Formula  System  Method  Remark  Result
gaseous ScS⁺  cation of: scandium monosulfide  ωB97M-V//ωB97X-D3(BJ)  -  spin degeneracy of the electronic ground state 1
gaseous RuBr4⁻  anion of: ruthenium tetrabromide  ωB97M-V//ωB97X-D3(BJ)  a ground state's spin is unsure  spin degeneracy of the electronic ground state 4
gaseous PdI2  name: palladium diiodide  ωB97M-V//ωB97X-D3(BJ)  -  spin degeneracy of the electronic ground state 1
gaseous MoO2  -  ωB97M-V//PBE0-D3(BJ)  -  ground-spin-state multiplicity 3
gaseous SiEt2  -  ωB97M-V//PBE0-D3(BJ)  -  ground-spin-state multiplicity 1
gaseous HfCl3  -  ωB97M-V//ωB97X-D3(BJ)  -  ground-state spin degeneracy 2S+1 2
gaseous Al(NEt2)2⁻  anion of: bis(diethylamido)aluminium  ωB97M-V//ωB97X-D3(BJ)  -  spin degeneracy of the electronic ground state 1
gaseous WBr5  -  ωB97M-V//PBE0-D3(BJ)  spin-orbit coupling is treated only roughly  ground-spin-state multiplicity 2
gaseous PHF⁺  cation of: fluorohydridophosphorus  ωB97M-V//ωB97X-D3(BJ)  -  spin degeneracy of the electronic ground state 1
gaseous Ta(NtBu)(NMe2)⁻  anion of: (tert-butylimido)(dimethylamido)tantalum  ωB97M-V//ωB97X-D3(BJ)  -  spin degeneracy of the electronic ground state 2
gaseous NiH(dmap)⁻  anion of: (1-dimethylamino-2-propoxo)hydridonickel  ωB97M-V//ωB97X-D3(BJ)  -  spin degeneracy of the electronic ground state 2
gaseous BHF⁻  anion of: fluorohydridoboron  ωB97M-V//ωB97X-D3(BJ)  -  spin degeneracy of the electronic ground state 1
gaseous MoCl4(PMe3)2  -  ωB97M-V//PBE0-D3(BJ)  -  ground-spin-state multiplicity 3
gaseous ReH3  name: rhenium trihydride  ωB97M-V//ωB97X-D3(BJ)  a ground state's spin is unsure  spin degeneracy of the electronic ground state 5
gaseous Os(OH)2⁻  anion of: dihydroxoosmium  ωB97M-V//ωB97X-D3(BJ)  -  spin degeneracy of the electronic ground state 4
gaseous RhCl(cod)  cod: 1,5-cyclooctadiene  ωB97M-V//PBE0-D3(BJ)  -  ground-spin-state multiplicity 1